Calculated properties

crystal & case & theory & remark & lower limit of log10 of the uptake rate on Ru(0001) over that on SiOCH (150 °C) & lower limit of log10 of the uptake rate on Ru(0001) over that on SiOCH (250 °C) & lower limit of log10 of the uptake rate on Ru(0001) over that on SiOCH (350 °C) & upper limit of log10 of the uptake rate on Ru(0001) over that on SiOCH (150 °C) & upper limit of log10 of the uptake rate on Ru(0001) over that on SiOCH (250 °C) & upper limit of log10 of the uptake rate on Ru(0001) over that on SiOCH (350 °C) \\
\hline
bare Ru(0001) vs. methylated amorphous SiO$_2$ standing in for SiOCH, σ(Si-CH$_3$) = 2.8 nm⁻², σ(OH) = 1.4 nm⁻² & initial uptake of tricarbonyl(1,3-cyclohexadiene)ruthenium after the inhibitor 3-hexyne (100 Pa; a full layer wherever it stays), under 10 Pa of precursor & transition-state theory on optB88-vdW//r²SCAN+rVV10 (no better than guessing on published processes) & r2SCAN+rVV10 missed its lab check on sticking probabilities; first steps on ideal surfaces, not a film's selectivity; one patch of a glass that a learned potential made; the limits are for a further step that takes 1 s or no time; the slab may have a lower form; this approach missed its lab check on selectivity; uptake on Ru(0001) is rough & -9.3 & -7.8 & -7.8 & -7.7 & -5.9 & -5.3 \\